Computed values

monoclinic YbCuAl2 (space group C2/m, #12), Yb-site Sc (Sc_Yb) (20-fold site), 1 in 9 / N12 (remark: doubtful: it includes the strain energy of another functional's geometry) / substitution energy E_sub 0.30 eV
Ba2Cd2As3 (space group C2/m), Zn substituting for Cd (site 2 of 2), 1 in 12 / N12 (remark: doubtful: it includes the strain energy of another functional's geometry) / substitution energy E_sub 0.01 eV
hexagonal Au2Ga2Sn (space group P6_3/mmc, #194), Ga-site Al (Al_Ga), 1 in 12 / LDA (remark: doubtful: it includes the strain energy of another functional's geometry) / substitution energy E_sub -0.37 eV
La2PdZn (space group P21/m), Al substituting for Zn, 1 in 8 / HSE06 / substitution energy E_sub -0.07 eV
tetragonal CsZn4As3 (space group P4/mmm, #123), Cs-site Ra (Ra_Cs), 1 in 4 / r²SCAN+SOC (remark: doubtful: it includes the strain energy of another functional's geometry) / substitution energy E_sub -0.45 eV
2H-NbS2, Nb-site Au (Au_Nb), 1 in 8 / r²SCAN+D3(BJ) / substitution energy E_sub 4.50 eV
cubic VNi3Se4 (space group P-43m, #215), Ni-site Pt (Pt_Ni), 1 in 12 / r2SCAN (remark: doubtful: it includes the strain energy of another functional's geometry) / substitution energy E_sub 0.33 eV
orthorhombic Cd2Hg2STe3 (space group Pmm2, #25), Te-site As (As_Te) (site 1 of 3), 1 in 12 / PBEsol / substitution energy E_sub 1.05 eV
triclinic Cu2C3S3 (space group P-1, #2), Cu-site Cd (Cd_Cu) (site 3 of 3), 1 in 8 / SevenNet-0 (machine-learned potential) / substitution energy E_sub -0.15 eV
gamma-Ti3O5, Ti-site vanadium (site 2 of 2), 1 in 12 / HSE06 (remark: doubtful: it includes the strain energy of another functional's geometry) / substitution energy E_sub -1.50 eV
SrGa2Te4 (space group Cccm), Ba substituting for Sr, 1 in 4 / r²SCAN+SOC (remark: doubtful: it includes the strain energy of another functional's geometry) / substitution energy E_sub -0.39 eV
La2PdAu3Ge4 (space group P4mm), In substituting for Au (5-fold site), 1 in 12 / HSE06 (remark: doubtful: it includes the strain energy of another functional's geometry) / substitution energy E_sub 0.89 eV
Ti10Al3Sb3 (space group P-62m), Cd substituting for Sb, 1 in 6 / r2SCAN / substitution energy E_sub 2.13 eV
trigonal InAl3P2As2 (space group P3m1, #156), P-site Se (Se_P) (next to 1 Al and 3 In), 1 in 18 / r2SCAN / substitution energy E_sub 0.67 eV
cubic FeRhCoGa (space group F-43m, #216), Ga-site Sn (Sn_Ga), 1 in 8 / SevenNet-l3i5 (machine-learned potential) / substitution energy E_sub 0.80 eV
Rh2O3(II)-type Al2O3, Al-site In (In_Al), 1 in 16 / SG4 (remark: doubtful: the cell isn't fully relaxed) / substitution energy E_sub 4.33 eV
hexagonal ZrIr3B4 (space group P6_3/m, #176), B-site O (O_B) (6-fold site), 1 in 16 / r2SCAN / substitution energy E_sub 0.43 eV
tetragonal Ta4W5 (space group I4/mmm, #139), W-site Nb (Nb_W) (next to 8 W), 1 in 15 / PET-OMAD-S (machine-learned potential) / substitution energy E_sub -0.05 eV
chalcopyrite CdGeAs2, Cd-site Bi (Bi_Cd), 1 in 8 / r2SCAN (remark: doubtful) / substitution energy E_sub 2.04 eV
tetragonal U2RhC2 (space group I4/mmm, #139), C-site Si (Si_C), 1 in 10 / BEEF-vdW (remark: doubtful: it includes the strain energy of another functional's geometry) / substitution energy E_sub 1.99 eV
Ca2SnO4 (space group Pbam), Re substituting for Sn, 1 in 4 / r2SCAN / substitution energy E_sub 1.40 eV
monoclinic V2Pt2S3Se5 (space group Cm, #8), S-site P (P_S) (site 2 of 3), 1 in 6 / r²SCAN+rVV10 (remark: doubtful: it includes the strain energy of another functional's geometry) / substitution energy E_sub 1.12 eV
PtAg5 (space group P-6m2), Au substituting for Ag (site 2 of 3), 1 in 20 / HSE06 / substitution energy E_sub -0.17 eV
orthorhombic LiZnCl3 (space group Cmc2_1, #36), Zn-site Ga (Ga_Zn), 1 in 6 / BEEF-vdW (remark: doubtful: it includes the strain energy of another functional's geometry) / substitution energy E_sub 1.59 eV
Ga5P3Se3 (space group Pm), I substituting for Se (3-fold site), 1 in 9 / PET-OMAD-S (machine-learned potential) / substitution energy E_sub 0.71 eV
rhombohedral LaIr4Se8 (space group R-3m, #166), Se-site P (P_Se) (site 1 of 2), 1 in 16 / PET-OMAD-S (machine-learned potential) / substitution energy E_sub 0.38 eV
wurtzite MgTe, Mg-site Rh (Rh_Mg), 1 in 18 / r²SCAN+D3(BJ) / substitution energy E_sub 3.40 eV
tetragonal CeIrIn5 (space group P4/mmm, #123), In-site Sn (Sn_In) (12-fold site), 1 in 20 / PBEsol / substitution energy E_sub -0.21 eV
orthorhombic CaV3Sb4 (space group Fmmm, #69), vanadium-site Nb (Nb_V) (site 1 of 2), 1 in 12 / PET-OMAD-S (machine-learned potential) / substitution energy E_sub -0.09 eV
NbPt12Zn3 (space group P4/mmm), Al substituting for Pt (site 1 of 5), 1 in 24 / r²SCAN+SOC (remark: doubtful: it includes the strain energy of another functional's geometry) / substitution energy E_sub -0.27 eV
V4ZnGeC2 (space group P-6m2), N substituting for C, 1 in 8 / rVV10 (remark: doubtful: it includes the strain energy of another functional's geometry) / substitution energy E_sub -1.16 eV
monoclinic NaZnSO4F (space group C2/c, #15), O-site Cl (Cl_O) (site 2 of 2), 1 in 16 / SevenNet-l3i5 (machine-learned potential) / substitution energy E_sub 2.29 eV